Formula & Space group & Method & Result \\
\hline
Ag$_{3}$Bi$_{3}$NpS$_{8}$ & R$\bar{3}$m & r²SCAN & spontaneous magnetization 0.099 T \\
Ni(BrO$_{4}$)$_{2}$·6H$_{2}$O & P$\bar{3}$ & r2SCAN+rVV10 & ⟨V$_{Bader}$⟩(Ni) 8.8 Å³; ⟨V$_{Bader}$⟩(H) 1.9 Å³; ⟨V$_{Bader}$⟩(Br) 9.1 Å³; ⟨V$_{Bader}$⟩(O) 15.0 Å³ \\
KBa$_{2}$BiO$_{5}$ & Immm & r²SCAN & closest Bi–O contact distance 2.11 Å; closest Ba–O contact distance 2.57 Å; closest K–O contact distance 3.21 Å \\
KHfF$_{5}$ & Immm & r²SCAN & hole effective mass along c 19 m_e; m*$_{h}$,b 23 m_e \\